| crystal | symmetry | method | bulk modulus [GPa] |
|---|---|---|---|
| Mg5NiPd4 | P4/mmm | r2SCAN meta-GGA | 104 |
| Zr5Si2Te2 | Cmce | r2SCAN meta-GGA | 109 |
| MnPt2Cu | P4/mmm | r2SCAN meta-GGA | 194 |
| Sc3Ta2WC6 | C2/m | r2SCAN meta-GGA | 254 |